DFT results

Cd1 Cl2 H8 N4 (No. 12) was studied in HSE06, where its enthalpy of formation equals -0.41 eV atom⁻¹. Within r²SCAN, Sr3MnFeO7 (Cmcm) (remark: not the ground state) is found to have a density of electronic states g(E) within roughly 0.4 eV on either side of the Fermi level of 0.089 states/eV per atom, a spin polarization near the Fermi level of 86.34 %, a largest on-site spin moment of 3.187 Bohr magnetons and a total energy with respect to the I4mm-ordered phase of 2.059 meV per atom. C2 O4 Sn1 (No. 15) ((001) in-plane biaxial strain of -1.5%) was studied in r2SCAN+rVV10 (remark: doubtful), where its conduction-band effective mass equals 5.09 m_e. Fe5 Mn2 Ti1 (No. 139) (at a pressure of 2.5 GPa) was studied in LDA (remark: doubtful), where its magneto-crystalline anisotropy energy per atom (positive values indicate an easy axis) equals 0.023 meV per atom, its magnetocrystalline anisotropy energy density (positive for an easy axis) equals 0.353 MJ/m³ and its orbital part of the moment on the most strongly magnetic element equals 0.028 Bohr magnetons.